When an O atom (bonded to 2 In and 1 Ga; to 2 In, 1 Ga and 1 Zn without the defect; 2.74 Å from the defect) at an O vacancy with one H 2.3 Å away (charge -1; as H on metal; the missing O was bonded to 2 In and 1 Ga; the metals nearest to the vacant site are Ga at 1.4 Å, In at 1.8 Å, In at 2.2 Å, Ga at 3.3 Å and Zn at 3.5 Å) in a-InGaZnO4 (cooling rate 3 K/ps) is calculated with LAK on r2SCAN geometries (remark: such values missed their lab check; a learned potential made the glass; metals trap two of the electrons, and in HSE06 such forms are almost never as stable as charge +1), the C_Q (e²qQ/h) of ¹⁷O is 3.72 MHz.